Simulation summary

Formula & Space group & System & Method & Remark & Result \\
\hline
SrFeAlSe4 & P4/nbm & at 3 GPa & PET-OMat-S (machine-learned potential) & - & volume per atom 25 Å^3/atom \\
GaBN$_{2}$ & No. 160 & - & optB88-vdW & - & elastic stiffness c13 100.0 GPa; elastic stiffness c33 611.9 GPa; elastic stiffness c44 126.8 GPa; Poisson's ratio from the Hill-averaged bulk and shear moduli 0.266; empirically estimated Vickers hardness 18.83 GPa; polycrystalline longitudinal elastic wave velocity v$_{l}$ 8.793 km/s \\
Ag$_{7}$Cu & No. 123 & -2% biaxial strain in the (110) plane & GFN1-xTB (tight binding) & - & strain-induced change in total energy 4.578 meV per atom; mean in-plane stress σ$_{∥}$ (positive = tensile) -2.042 GPa \\
Ba$_{2}$IrCuAl$_{4}$ & No. 38 & - & GGA-PBEsol & - & E$_{form}$ -0.4 eV/atom \\
K$_{2}$CaTiSe$_{4}$ & No. 1 & - & GGA-PBEsol & - & E$_{form}$ -1.4 eV/atom \\
TiSSe & No. 24 & -1% uniaxial strain along [010] & GFN1-xTB (tight binding) & doubtful: it relaxed to a cell whose proportions differ from the given one's by over 8% & hole effective mass (harmonic mean over directions) 3.178 m_0; strain-induced change in total energy 0.093 meV per atom; axial stress under uniaxial loading (tensile positive) -0.131 GPa \\
MgGeTeO$_{6}$ & No. 149 & - & HSE & - & elastic stiffness c33 172.4 GPa; elastic stiffness c44 56.36 GPa; Poisson's ratio from the Hill-averaged bulk and shear moduli 0.263; polycrystalline longitudinal elastic wave velocity v$_{l}$ 6.644 km/s; polycrystalline transverse sound velocity 3.768 km/s; Debye temperature from elastic constants 564.7 K \\
ordered IrMoSi$_{1.5}$Ge$_{0.5}$ & No. 99 & - & LDA & - & E$_{form}$ -0.3 eV/atom \\
ordered SnS$_{1.5}$Se$_{0.5}$ & No. 2 & - & r2SCAN+D3(BJ) & - & E$_{form}$ -0.5 eV/atom \\
ordered YInSe$_{0.5}$S$_{2.5}$ & No. 8 & - & PET-OMat-S+D3(BJ) (machine-learned potential) & - & volume per atom 25 Å^3/atom \\
ordered Mg$_{0.125}$Zn$_{0.875}$Te & No. 121 & - & r2SCAN0 & - & calculated E$_{g}$^dir 3.188 eV \\
PbCdSe$_{2}$ & No. 123 & - & r²SCAN & - & a-axis lattice constant 4.207 angstrom; cell length c 5.949 angstrom; mass density 7.530 g/cm3; ⟨d$_{NN}$⟩ 2.974 angstrom \\
ordered In$_{0.75}$Ga$_{0.25}$Se & No. 156 & -1.6% uniaxial strain along [11-20] & r2SCAN+D3(BJ) & - & a-axis lattice constant 3.949 angstrom; cell length c 16.78 angstrom; mass density 5.404 g/cm3; ⟨d$_{NN}$⟩ 2.592 angstrom; shortest Se–neighbor distance in the first coordination shell 2.509 angstrom; largest Se–ligand distance in the first coordination shell 2.628 angstrom \\
TiNbN$_{2}$ & No. 123 & +1.6% biaxial strain in the (001) plane, other dimensions held & LDA & doubtful & strain-induced change in total energy 12.44 meV per atom \\
Zn$_{2}$ScPd$_{3}$ & No. 123 & - & vdW-DF-C09 & - & density of states within about 0.2 eV of the Fermi energy 0.310 states/eV per atom \\
LiLuPdGe & F-43m & - & GGA-PBEsol & doubtful & one-third of the trace of the high-frequency dielectric tensor 22.31; directionally averaged long-wavelength refractive index 4.723 \\